Computed values

double perovskite MgLa2GeO6, +1% [11-20] uniaxial strain by HSE06 (remark: doubtful: the cells may differ in a second way, such as a distortion that only some of them made, so their differences needn't come from the stated change) → computed bandgap 5.4 eV
ordered Sr1.5Ca0.5Li (No. 123), in the unit cell of Sr3CaZn2 by BEEF-vdW → computed bandgap 0.0 eV